When PSCl [P2₁/c] is calculated with HSE06+D3, the atomic volume is 24.3 Å^3/atom. We ran hybrid DFT (HSE06) on RbSbO₂ [C2/c] and found that its atomic volume is 21.8 Å^3/atom. When LiHg3 [Fm-3m] is calculated with DFT (r2SCAN), the net magnetization is 0.00 Bohr magnetons per atom. When L12 LaSn₃ [Pm-3m] is calculated with r2SCAN+rVV10, the net magnetization is 0.00 Bohr magnetons per atom.